Computed values

crystal & symmetry & method & result \\
\hline
Hf$_2$TiNi$_3$PdAs$_4$ & Pm & r²SCAN & electrons per atom (filled shells, Hf 5d) 3.1; band centre from the Fermi level (filled shells, Hf 5d) -3.28 eV; electrons per atom (filled shells, Ti 3d) 3.0; band centre from the Fermi level (filled shells, Ti 3d) -2.36 eV; electrons per atom (filled shells, Ni 3d) 8.9; band centre from the Fermi level (filled shells, Ni 3d) -2.25 eV \\
Y$_3$Mg$_3$CuZn$_2$ & P$\bar{6}$2m & r²SCAN & electrons per atom (filled shells, Y 4d) 2.5; band centre from the Fermi level (filled shells, Y 4d) -1.38 eV; electrons per atom (filled shells, Cu 3d) 9.8; band centre from the Fermi level (filled shells, Cu 3d) -3.06 eV; electrons per atom (filled shells, Zn 3d) 9.9; band centre from the Fermi level (filled shells, Zn 3d) -7.12 eV \\
Mg$_4$In$_7$Ga & P$\bar{1}$ & r²SCAN & electrons per atom (filled shells, In 5s) 1.3; band centre from the Fermi level (filled shells, In 5s) -5.08 eV; electrons per atom (filled shells, In 5p) 2.3; band centre from the Fermi level (filled shells, In 5p) -3.37 eV; electrons per atom (filled shells, Ga 4s) 1.5; band centre from the Fermi level (filled shells, Ga 4s) -5.20 eV \\
CaAg$_2$Ge & Cmc2$_1$ & r²SCAN & electrons per atom (filled shells, Ag 4d) 9.8; band centre from the Fermi level (filled shells, Ag 4d) -5.14 eV; electrons per atom (filled shells, Ge 4s) 1.7; band centre from the Fermi level (filled shells, Ge 4s) -8.48 eV; electrons per atom (filled shells, Ge 4p) 3.8; band centre from the Fermi level (filled shells, Ge 4p) -2.43 eV \\
Sc$_4$IrCu$_3$ & P4/mmm & r²SCAN & electrons per atom (filled shells, Sc 3d) 1.9; band centre from the Fermi level (filled shells, Sc 3d) -2.20 eV; electrons per atom (filled shells, Ir 5d) 8.1; band centre from the Fermi level (filled shells, Ir 5d) -3.04 eV; electrons per atom (filled shells, Cu 3d) 9.7; band centre from the Fermi level (filled shells, Cu 3d) -3.34 eV \\
Eu$_2$BN$_2$I & P2$_1$/m & r²SCAN & electrons per atom (filled shells, Eu 5d) 1.0; band centre from the valence band top (filled shells, Eu 5d) -4.92 eV; electrons per atom (filled shells, Eu 4f) 6.9; band centre from the valence band top (filled shells, Eu 4f) -0.23 eV; electrons per atom (filled shells, B 2p) 1.4; band centre from the valence band top (filled shells, B 2p) -5.48 eV \\
CuPdSe$_4$ & P2/c & r²SCAN & electrons per atom (filled shells, Cu 3d) 9.6; band centre from the Fermi level (filled shells, Cu 3d) -2.56 eV; electrons per atom (filled shells, Pd 4d) 8.9; band centre from the Fermi level (filled shells, Pd 4d) -2.90 eV; electrons per atom (filled shells, Se 4p) 4.3; band centre from the Fermi level (filled shells, Se 4p) -3.41 eV \\
Na$_2$LiP$_3$O$_9$·4H$_2$O & P$\bar{1}$ & r²SCAN & electrons per atom (filled shells, H 1s) 0.4; band centre from the valence band top (filled shells, H 1s) -6.10 eV; electrons per atom (filled shells, P 3p) 1.2; band centre from the valence band top (filled shells, P 3p) -5.31 eV; electrons per atom (filled shells, O 2p) 5.0; band centre from the valence band top (filled shells, O 2p) -2.72 eV \\